First-principles data

V2Mo2S5Se3 (#6), Sb_V defect (next to 1 S and 5 Se), 1/4 substitution | PBEsol+DMFT | largest screened d-shell local moment in the paramagnetic phase: 0.627 μB | highest instantaneous on-site magnetic moment of the d electrons: 1.904 μB
NbO2 (P21/c), (001) surface, 5.1 Å film | r2SCAN meta-GGA | surface formation energy: 1.03 J m-2
ScOBr (scandium oxide bromide) (#59), two-dimensional structure, 2-layer-thick film | SevenNet-l3i5+D3(BJ) (machine-learned potential) | cleavage energy Ecl: 0.22 J m-2
Cd5Rb2As4 (#63), V_As^× defect (site 2 of 2), 44-site supercell, all Δμ = 0 relative to the elemental phases | PET-MAD-S 1.6 (machine-learned potential) | E_form: 2.16 eV
Ga4In3P5As2 (#160), Zn_Ga defect (site 3 of 4), 1/12 substitution | DFT-LDA (remark: doubtful: it includes the strain energy of another functional's geometry) | substitution energy E_sub: 0.52 eV
V3Ta2TiC3 (#156), Mn_V defect (site 1 of 3), 1/12 substitution | HSEsol | DOS within ~0.4 eV of EF: 0.318 states/eV per atom | spin polarization P close to the Fermi level: -7.83 % | total spin moment per cell: 2.221 μB | largest atomic spin magnetic moment: 3.304 μB
NiPd2F8(100) slab (#12), t_film = 8.9 Å | r2SCAN meta-GGA (remark: not the ground state) | mean NN distance: 1.923 angstrom | distance between the top and bottom atomic planes of the slab: 6.892 angstrom | smallest interatomic separation: 1.733 angstrom
V3C (Cmcm), Nb substituting for V (15-fold site), 1 in 18 | r2SCAN meta-GGA | DOS within ~0.4 eV of EF: 0.518 states/eV per atom
W2N3 (ditungsten trinitride) (#8) | r2SCAN meta-GGA | lattice parameter along the a axis: 4.992 angstrom | lattice parameter b: 8.592 angstrom | unit-cell parameter c: 5.341 angstrom
AgHS(110) slab (#40), t_film = 6.5 Å | r2SCAN meta-GGA | electron affinity (EA): 3.15 eV
AlP (aluminum monophosphide) (#136), (001) surface, t_film = 7.8 Å | HSE06 hybrid DFT | surface formation energy: 0.91 J m-2
Hf3N2O3 (#36), S_N defect (3-fold site), 1/8 substitution | PET-OMat-S (machine-learned potential) | substitution energy E_sub: 1.02 eV